Calculated properties

Calculations on nitrogen incorporated in place of oxygen in a low-density amorphous InGaZnO₄ network (mass density 5.53 g/cm³) (O site coordinated by one Ga (1.90 Å), two Zn (2.02, 2.12 Å) and one In (2.11 Å) in the pristine host, Fermi level at CBM, relative to ½N₂ and ½O₂) with DD-PBE0 (remark: a learned potential made the glass; not checked against measurements, and a related check on crystals missed; one site in one model) yield an E_f (q = +1) of 6.05 eV and an E_f (q = -1) of 3.30 eV. With RPBE//rev-vdW-DF2, we obtain for MoCp(CO)2 adsorbed on Mo(110) precovered with 11.4 O per nm² (surface cell area 1.75 nm²) (remark: the same calculation in rev-vdW-DF2 missed its lab check on clean surfaces; the layer has a lower arrangement that the search missed) a ΔE_f [Mo(s), CH₄(g), H₂O(g), H₂(g) reference] of 9.35 eV and a change in adsorption energy relative to the clean surface (positive = weaker binding) of 1.87 eV. Calculations on CCHC(C)CHCHCC adsorbed on the Ru(0001) surface with RPBE//rev-vdW-DF2 (remark: the same calculation in rev-vdW-DF2 missed its lab check) yield a ΔE_f [CH₄(g)/H₂(g) reference] of 11.11 eV.